DFT results

compound & space group & system & theory & formation energy from the elements [eV atom⁻¹] \\
\hline
PbZr2SnSe2S4 & Pmn2_1 & - & r2SCAN+rVV10 & -1.29 \\
LiBiCuSbS4 & Pmn2_1 & - & r2SCAN+D4 & -0.58 \\
Al8Mo11ReN24 & C2 & - & r2SCAN & -0.91 \\
RbBa6SrBi3Te3 & R3 & - & r2SCAN+rVV10 & -1.51 \\
Cs3W2Si2N8 & P-4m2 & - & r2SCAN & -0.80 \\
Hf12Si13 & Pmmn & - & r2SCAN & -0.82 \\
SrNi7In6 & Ibam & no spin & r2SCAN & -0.20 \\
xenotime-type ScAsO4 & - & - & r2SCAN & -2.46 \\
W2Tc2O13 & P-1 & - & r2SCAN+rVV10 & -1.75 \\
Sc2Zr3N5 & I4/mmm & - & r2SCAN & -2.06 \\
TaNbO4 & P21 & - & r2SCAN & -2.82 \\
CuMg7Zn8Be15AlTe32 & P-42m & - & r2SCAN & -0.58 \\
BaZnO2 & P3_121 & - & r2SCAN+U & -2.34 \\
Tl2MgRh3O8 & P6_3/mmc & - & r2SCAN & -1.14 \\
Cs2Cu2ThS4 & Pnnm & - & HSE06 & -1.34 \\
ZnMnTeO6 & P312 & - & r2SCAN & -1.51 \\